Sn₃TaS₇Se in No. 156, neutral Se-on-Sn antisite (SeSn) (site 3 of 3), cell size N_atoms = 36 by r2SCAN+D3(BJ) => mean outward shift of the defect site's first shell of neighbours -0.027 Å, largest shift of a host atom 0.031 Å
Co₃Rh₂(10-11) surface in No. 166, 11.2 Å slab by DFT (r2SCAN) => work function 4.52 eV
CdSe (cadmium selenide) in No. 59, (100) surface plane, 8.6 Å slab by DFT-PBEsol => electron affinity 4.38 eV; vs expt.: CdSe (hexagonal, P63mc): electron affinity 4.95 eV
RhMgSr₂O₆ in No. 87 by MACE-MPA-0 (machine-learned potential) (remark: not the ground state) => energy of formation -2.11 eV/atom
SrO₂ (strontium peroxide) in No. 71, (001) surface plane, 9.7 Å slab by hybrid DFT (HSE06) => mean distance to the nearest neighbour 1.813 Å, distance between the film's outermost nuclei 7.309 Å, shortest distance between two atoms 1.470 Å
CuPtCo(110) surface in No. 99, 5.7 Å slab by WC => density of states within about 0.2 eV of the Fermi level 1.057 states/eV per atom, spin polarisation near the Fermi level -49.83 %, largest spin moment on one atom 2.006 μB
ZrHfAsP in No. 186, Zr-site Nb (NbZr), 1/8 substitution by DFT-PBEsol => substitution energy 1.32 eV
AlRu₄Nb₃(110) surface in No. 123, 6.5 Å slab by r2SCAN+SOC => work function 4.55 eV
hexagonal InNi₃, In-site Sb (SbIn), 1/6 substitution by AM05 (remark: doubtful) => net spin moment of the cell 0.802 μB
Au₂InSb in No. 166 by PET-MAD-S 1.6 (machine-learned potential) => elastic constant C44 25.86 GPa, Poisson's ratio (Hill average) 0.430, longitudinal speed of sound in a polycrystal 2.896 km/s, transverse speed of sound in a polycrystal 1.016 km/s, elastic Debye temperature 121.2 K
AuLaAs, (11-20) surface slab, ~9 Å thick, indexed on the ordered crystal's axes by rMGGAC => calculated band gap 0.00 eV
Zr2ZnSi in Amm2, (010) surface, 9.5 Å film by vdW-DF3-opt2 (remark: doubtful: it includes the strain energy of another functional's geometry) => surface energy 2.31 J/m2
Ag₄Ba₂SbAs₃ in No. 21, As-site Sn (SnAs) (5-fold site), 1/9 substitution by hybrid DFT (HSE06) (remark: doubtful: it includes the strain energy of another functional's geometry) => substitution energy 1.01 eV
ZnCdMgTe₃(010) surface in No. 44, 8.9 Å slab by r2SCAN+rVV10 => electron affinity 3.41 eV
Ba2LaO3, (001) film, about 12 Å thick (on the ordered crystal's own axes), with Sr for the outermost Ba by MS-B86bl => density of states within about 0.2 eV of the Fermi level 0.348 states/eV per atom
WTaS₄ in No. 59, Ta-site vanadium, 1/4 substitution by vdW-DF-C09 => substitution energy 0.51 eV
Cu₂SrSi₂ in No. 139, Cu-site Pt (PtCu), 1/10 substitution by DFT-PBEsol => substitution energy -1.34 eV
WTaGe in No. 157, Ta-site Zr (ZrTa), 1/9 substitution by DFT (r2SCAN) => density of states within about 0.4 eV of the Fermi level 0.433 states/eV per atom
In₃Cu₂Y₃ in No. 157 by OFR2 => density of states within about 0.4 eV of the Fermi level 0.638 states/eV per atom
W₃NbS₃Se₅ in No. 8, neutral vacant Se site (VSe) (site 5 of 5), cell size N_atoms = 24 by optB88-vdW => density of states within about 0.4 eV of the Fermi level 0.198 states/eV per atom
Nb₂Ti₄CN₅(100) surface in No. 12, 4.5 Å slab by PET-OMAD-S (machine-learned potential) => surface energy 2.73 J/m2
GaAu₂Te₃ in No. 9 by DFT-PBEsol (remark: without LO-TO splitting) => top optical phonon 200 cm-1
α-zirconium monosilicide(110) surface in No. 62, 5.0 Å slab by HSE03 => work function 4.14 eV
Bi2Sb2Se3Te3, neutral Sb-on-Te antisite (3-fold site) in a sheet, 20-atom cell, from the pure elements by DFT-PBEsol (remark: doubtful) => defect formation energy 1.16 eV